First-principles data

Q: What does r²SCAN+rVV10 give for a Cl atom (bonded to Si of the surface) of reacted ClF3 (split into Cl (on Si) and 3 × F (on Si)) on clean Si(100)-p(2×2) surface with asymmetric dimers (adsorbate coverage of 0.85 per nm²) (remark: other products may be lower)?
A: The interatomic distance of the Cl-Si bond (adsorbate to substrate) is 2.07 Å and the perpendicular height above the outermost heavy atom of the adsorbate-free substrate is 1.7 Å.

Task: estimate the r²SCAN+rVV10 result for a Cl atom (bonded to Si of the surface) of reacted Cl2 (split into CH3Cl (with CH3 from the slab, with no bond to the surface) and Cl (on Si)) on SiO2(101) (α-cristobalite, 4.9 Si–CH3 nm⁻²) (adsorbate coverage of 0.61 per nm²) (remark: other products may be lower).
Answer: interatomic distance of the Cl-Si bond (adsorbate to substrate) 2.05 Å and perpendicular height above the outermost heavy atom of the adsorbate-free substrate -0.3 Å

Q: What does r²SCAN+rVV10 give for a Cl atom (bonded to Si; one of 2 alike) of intact adsorbed SiCl2 on (111)-oriented CoSi2 with a bare surface ending in the atomic planes Si, Co, Si (adsorbate coverage of 0.91 per nm²)?
A: The d(Cl–Si) is 2.06 Å and the perpendicular height above the outermost heavy atom of the adsorbate-free substrate is 2.9 Å.

Q: What does r²SCAN+rVV10 give for a Cl atom (in ClH2Si; bonded to Si, and to Zn of the surface) of reacted SiH2Cl2 (split into ClH2Si (on O and Zn) and Cl (on Ga)) on clean a-InGaZnO4 slab (adsorbate coverage of 0.86 per nm²) (remark: one small patch, and a learned potential made the glass; other products may be lower)?
A: The d(Cl–Si) is 2.18 Å, the interatomic distance of the Cl-Zn bond (adsorbate to substrate) is 2.48 Å and the perpendicular height above the outermost heavy atom of the adsorbate-free substrate is 0.6 Å.